First-principles data

compound	symmetry	theory	computed lowest direct band-gap energy E_dir [eV]
cubic LiYAuGa	F-43m	GGA-PBEsol	1.194